cubic Tl2CuRhF6 [Fm-3m] | r²SCAN | r2SCAN gap without the coupling: 0.57 eV
tetragonal CoAsO4 [I41md] | r²SCAN | r2SCAN gap without the coupling: 1.15 eV
orthorhombic SrHgGeS4 [Ama2] | r²SCAN | r2SCAN gap without the coupling: 2.23 eV
orthorhombic GaBF4 [Pnma] | r²SCAN | r2SCAN gap without the coupling: 5.36 eV
orthorhombic LiCaLaS3 [Pnma] | r²SCAN | r2SCAN gap without the coupling: 2.25 eV
Cs2RbTaPo4 [I-42m] | r²SCAN | r2SCAN gap without the coupling: 1.44 eV
monoclinic TlAu3O6 [C2/m] | r²SCAN | r2SCAN gap without the coupling: 1.28 eV
tetragonal FeBeSi [I4mm] | r²SCAN | r2SCAN gap without the coupling: 0.62 eV
triclinic C20H14BrClN2O2 [P-1] | r²SCAN | r2SCAN gap without the coupling: 2.62 eV
orthorhombic AlH2Cl3 [Cmcm] | r²SCAN | r2SCAN gap without the coupling: 4.93 eV
monoclinic C20H14Br2 [P21/c] | r²SCAN | r2SCAN gap without the coupling: 2.56 eV
triclinic C38H36 [P-1] | r²SCAN | r2SCAN gap without the coupling: 1.30 eV
triclinic C12H8ClFN4O7 [P-1] | r²SCAN | r2SCAN gap without the coupling: 2.03 eV
monoclinic C2H8Cl5Hg2N [P21/c] | r²SCAN | r2SCAN gap without the coupling: 2.96 eV
rhombohedral Tl2PbOsO6 [R-3] | r²SCAN | r2SCAN gap without the coupling: 0.26 eV
rhombohedral AlTe [R-3m] | r²SCAN | r2SCAN gap without the coupling: 1.27 eV